chlorine incorporated in place of oxygen in a low-density amorphous InGaZnO4 network (mass density 5.24 g/cm³) (site: O, original bond lengths: O–Zn 1.99 and 2.00 Å, O–In 2.05 and 2.16 Å) was studied in HISS (remark: a learned potential made the glass; not checked against measurements; one site in one model; the ion has left its site, so it's more like an interstitial near a neutral vacancy; includes a lasting rearrangement of the glass), where its E_c − ε(+1/-1) equals -0.44 eV.